Hf3ZrO8 (Pmm2) (+3% biaxial strain in the (010) plane) was studied in PET-OMat-S+D3(BJ) (machine-learned potential), where its energy relative to the unstrained structure equals 15.70 meV atom⁻¹ and its direction-averaged in-plane stress σ_ip (positive for tension) equals 6.883 GPa. Pb3SiGe4 (P3m1) (-0.75% uniaxial strain along [1-100]) was studied in MACE-MPA-0 (machine-learned potential), where its energy relative to the unstrained structure equals 0.255 meV atom⁻¹ and its uniaxial stress (tension positive) equals -0.370 GPa. TiB (Pnma) (under biaxial strain of +0.5% in the (001) plane) was studied in PET-OMat-S (machine-learned potential), where its energy relative to the unstrained structure equals 0.774 meV atom⁻¹ and its direction-averaged in-plane stress σ_ip (positive for tension) equals 2.296 GPa. Al5PAs3Sb (Imm2) (+2.4% (001) biaxial strain, out-of-plane dimension fixed) was studied in GFN1-xTB (tight binding), where its energy relative to the unstrained structure equals 11.10 meV atom⁻¹ and its direction-averaged in-plane stress σ_ip (positive for tension) equals 3.091 GPa. Within DFT-PBE, Pb4S2SeTe (Cmmm) (+2% uniaxial strain along [010], other dimensions held) is found to have an energy relative to the unstrained structure of 4.058 meV atom⁻¹ and a uniaxial stress (tension positive) of 2.049 GPa. A two-dimensional crystal of WSSe (+2% in-plane uniaxial strain perpendicular to the shortest lattice vector) was studied in PET-OMat-S (machine-learned potential), where its energy relative to the unstrained structure equals 4.229 meV atom⁻¹ and its σ_2D (uniaxial, tensile positive) equals 2.188 N/m. Within MACE-MPA-0 (machine-learned potential), Fe2PtNi (Cmmm) (-3% biaxial strain in the (010) plane, other dimensions held) is found to have an energy relative to the unstrained structure of 32.45 meV atom⁻¹ and a direction-averaged in-plane stress σ_ip (positive for tension) of -14.53 GPa. Within DFT-PBEsol, Sn2Ge3SiN8 (Cm) (-1.2% uniaxial strain along [001]) is found to have an energy relative to the unstrained structure of 1.840 meV atom⁻¹ and a uniaxial stress (tension positive) of -4.430 GPa. AgLaNCl (R3m) (+3% biaxial strain in the (0001) plane, other dimensions held) was studied in DFT-PBEsol, where its energy relative to the unstrained structure equals 17.61 meV atom⁻¹ and its direction-averaged in-plane stress σ_ip (positive for tension) equals 4.641 GPa. In3GaAl2N6 (P3m1) (under biaxial strain of -2.4% in the (11-20) plane) was studied in PET-OMat-S (machine-learned potential), where its energy relative to the unstrained structure equals 14.09 meV atom⁻¹ and its direction-averaged in-plane stress σ_ip (positive for tension) equals -6.931 GPa. zincblende AlAs (+2.25% (001) biaxial strain, out-of-plane dimension fixed) was studied in DFT-PBEsol, where its energy relative to the unstrained structure equals 11.03 meV atom⁻¹ and its direction-averaged in-plane stress σ_ip (positive for tension) equals 3.324 GPa. Within DFT-PBEsol, Sc2AlN3 (P-3m1) (uniaxial [11-20] strain of -1%) is found to have an energy relative to the unstrained structure of 1.325 meV atom⁻¹ and a uniaxial stress (tension positive) of -3.974 GPa. CdZn4S4Se (R3m) (-2.4% uniaxial strain along [11-20]) was studied in MACE-MPA-0 (machine-learned potential), where its energy relative to the unstrained structure equals 2.920 meV atom⁻¹ and its uniaxial stress (tension positive) equals -1.786 GPa. Within PET-OMAD-S+D3(BJ) (machine-learned potential), wurtzite GaSb (P63mc) (under biaxial strain of -1% in the (0001) plane) is found to have an energy relative to the unstrained structure of 1.988 meV atom⁻¹ and a direction-averaged in-plane stress σ_ip (positive for tension) of -1.188 GPa. Within SevenNet-l3i5 (machine-learned potential), a two-dimensional crystal of TiSnSe4 (under an in-plane biaxial strain of +3.2%) is found to have an energy relative to the unstrained structure of 14.39 meV atom⁻¹ and an avg. in-plane σ_2D (tension > 0) of 1.629 N/m. Within PET-OMat-S (machine-learned potential), Fe3SnSi (R3m) (+1% biaxial strain in the (0001) plane) is found to have an energy relative to the unstrained structure of 2.478 meV atom⁻¹ and a direction-averaged in-plane stress σ_ip (positive for tension) of 2.669 GPa.